When C₄H₈N₃O₄As [P1] (at p = 0.5 GPa) is calculated with N12 (remark: doubtful), the m_h* (harmonic average over directions) is 5.219 m0.
We ran rVV10 on C₄H₁₂Sb₁₀S₈ [P1̄] (at p = 2 GPa) and found that its m_h* (harmonic average over directions) is 3.011 m0.
We ran r²SCAN on HgAl4As4S [R3m] and found that its m_h* (harmonic average over directions) is 0.267 m0.
We ran SCAN on AgScSe2 [P3m1] and found that its m_h* (harmonic average over directions) is 0.364 m0.
We ran TASK on C4H3Cl2NS [P21/c] and found that its m_h* (harmonic average over directions) is 3.041 m0.
We ran MGGAC on InAlPAs [P3m1] (+1.5% strain applied along the [11̄00] axis) and found that its m_h* (harmonic average over directions) is 0.326 m0.
When CsCl-type BaS (at p = 3 GPa) is calculated with GGA-PBEsol (remark: doubtful), the m_h* (harmonic average over directions) is 0.408 m0.
We ran GGA-PBEsol on In₂GaAlO₆ [Cm] (remark: doubtful) and found that its m_h* (harmonic average over directions) is 2.014 m0.
When W₂Mo₂Se₃Te₅ [Cm] (at p = 8 GPa) is calculated with rev-vdW-DF2, the m_h* (harmonic average over directions) is 1.328 m0.
We ran r2SCAN+D4 on GaBN₂ [P6̄m2] (at p = 4 GPa) (remark: doubtful) and found that its m_h* (harmonic average over directions) is 0.514 m0.
When CdP2 [Pna21] (+2% biaxial strain in the (100) plane, other dimensions held) is calculated with MVS, the m_h* (harmonic average over directions) is 0.631 m0.
We ran GGA-PBEsol on CsMg4SbAs2 [P4/mmm] (+1% biaxial strain in the (100) plane) and found that its m_h* (harmonic average over directions) is 1.429 m0, its strain-induced change in total energy is 0.808 meV/atom and its mean in-plane stress (negative in compression) is 0.587 GPa.